PET-OMat-S (machine-learned potential) gives monoclinic Ni5Ge (space group C2/m) ((100)-plane biaxial strain: +2%, cell clamped out of plane) a strain-induced change in total energy of 11.41 meV atom⁻¹ and an average in-plane stress (tensile positive) of 7.785 GPa. PET-OMat-S (machine-learned potential) gives CrRh5 (space group P4/mmm) (-1.2% uniaxial strain along [100]) a strain-induced change in total energy of 2.502 meV atom⁻¹ and a longitudinal stress in uniaxial tension (+) or compression (−) of -4.987 GPa. PET-MAD-S 1.6 (machine-learned potential) predicts that monoclinic Nb4TaHfB8 (space group C2/m) (under biaxial strain of +2.25% in the (001) plane) has a strain-induced change in total energy of 18.08 meV atom⁻¹ and an average in-plane stress (tensile positive) of 11.84 GPa. r²SCAN predicts that stannite-type SnHgCu2Se4 (under biaxial strain of +1.2% in the (001) plane) has a strain-induced change in total energy of 1.204 meV atom⁻¹ and an average in-plane stress (tensile positive) of 0.705 GPa. PET-OMat-S (machine-learned potential) predicts that orthorhombic Co6Ir3MoNb2 (space group Pmmm) ((001)-plane biaxial strain: +2.4%, cell clamped out of plane) has a strain-induced change in total energy of 23.83 meV atom⁻¹ and an average in-plane stress (tensile positive) of 11.63 GPa. PET-MAD-S 1.6+D3(BJ) (machine-learned potential) gives rhombohedral CsBrF6 (space group R-3m) (uniaxial [0001] strain of -1.5%) a strain-induced change in total energy of 0.207 meV atom⁻¹ and a longitudinal stress in uniaxial tension (+) or compression (−) of -0.255 GPa. Stillinger-Weber (force field) gives trigonal Zn3HgS4 (space group P3m1) (under biaxial strain of -2% in the (0001) plane) a strain-induced change in total energy of 5.300 meV atom⁻¹ and an average in-plane stress (tensile positive) of -1.877 GPa. SevenNet-0 (machine-learned potential) predicts that L10 PtCo (applied [100]–[001] shear of +3.38%) has a strain-induced change in total energy of 4.622 meV atom⁻¹ and a shear component of the stress tensor of 3.221 GPa. HSE06 predicts that orthorhombic Sn4ZnAlIn4Mg2 (space group I222) (under biaxial strain of -0.5% in the (010) plane) has a strain-induced change in total energy of 0.369 meV atom⁻¹ and an average in-plane stress (tensile positive) of -0.495 GPa. r²SCAN gives monoclinic Ga2In2BAs5 (space group Cm) (uniaxial [100] strain of -1%) a strain-induced change in total energy of 0.983 meV atom⁻¹ and a longitudinal stress in uniaxial tension (+) or compression (−) of -1.350 GPa. r²SCAN gives rhombohedral Zn2GeO4 (space group R-3) (uniaxial [0001] strain of -3%) a strain-induced change in total energy of 6.437 meV atom⁻¹ and a longitudinal stress in uniaxial tension (+) or compression (−) of -5.145 GPa. PET-OMat-S (machine-learned potential) gives rhombohedral LuSF (space group R-3m) (applied [0001]–[11-20] shear of +3.38%) a strain-induced change in total energy of 1.803 meV atom⁻¹ and a shear component of the stress tensor of 0.940 GPa. GGA-PBEsol predicts that cubic GaMn3 (space group Fm-3m) (under biaxial strain of +2% in the (111) plane) has a strain-induced change in total energy of 9.636 meV atom⁻¹ and an average in-plane stress (tensile positive) of 6.791 GPa. GGA-PBEsol predicts that tetragonal InCu3Au4 (space group I4/mmm) ([100] axis strained by +2.4%, remaining dimensions unchanged) (remark: doubtful) has a strain-induced change in total energy of 4.502 meV atom⁻¹. CHGNet 0.3.0 (machine-learned potential) gives cubic VCo (space group Pm-3m) (uniaxial [110] strain of +0.5%) a strain-induced change in total energy of -0.473 meV atom⁻¹ and a longitudinal stress in uniaxial tension (+) or compression (−) of -1.595 GPa. MACE-MPA-0+D3(BJ) (machine-learned potential) predicts that tetragonal NbTlNa2O4 (space group I-42m) (under biaxial strain of +2% in the (110) plane) has a strain-induced change in total energy of 1.299 meV atom⁻¹ and an average in-plane stress (tensile positive) of 0.611 GPa.